Calculated properties

wurtzite AlN co-doped with Zn (16.7% of cation sites) and Hf (16.7% of cation sites), stress-free, Al32Zn8Hf8N48 SQS supercell, one configuration
functional: r²SCAN+rVV10
effective number of nearest neighbors of Al: 3.9
mean interatomic distance from Al to its bonded neighbors: 1.898 angstrom
effective number of nearest neighbors of Zn: 3.9
mean interatomic distance from Zn to its bonded neighbors: 2.036 angstrom
effective number of nearest neighbors of Hf: 4.0
mean interatomic distance from Hf to its bonded neighbors: 2.043 angstrom

rs-AlN doped with 18.8 cat.% Zn and compensated by V_N on 6.25% of the N sites, stress-free, Al39Zn9N45 SQS supercell, one configuration
functional: r²SCAN+rVV10
effective number of nearest neighbors of Al: 5.5
mean interatomic distance from Al to its bonded neighbors: 2.011 angstrom
effective number of nearest neighbors of Zn: 5.1
mean interatomic distance from Zn to its bonded neighbors: 2.097 angstrom
effective number of nearest neighbors of N: 5.7
mean interatomic distance from N to its bonded neighbors: 2.021 angstrom